Computed values

With r²SCAN, we obtain for BaLaRuIn2 (P4/mmm, tetragonal) a plasma frequency of 3.58 eV, a rms Fermi velocity of 4.42 ×10⁵ m/s, a resistivity times mean free path of 18.9 ×10⁻¹⁶ Ω m², a lowest plasma frequency of 3.14 eV, a highest plasma frequency of 4.32 eV and a resistivity times mean free path along best axis of 14.5 ×10⁻¹⁶ Ω m².
With r²SCAN, we obtain for AgGa5 (P4/mmm, tetragonal) a plasma frequency of 10.11 eV, a rms Fermi velocity of 13.9 ×10⁵ m/s, a resistivity times mean free path of 7.05 ×10⁻¹⁶ Ω m², a lowest plasma frequency of 8.25 eV, a highest plasma frequency of 10.92 eV and a resistivity times mean free path along best axis of 6.11 ×10⁻¹⁶ Ω m².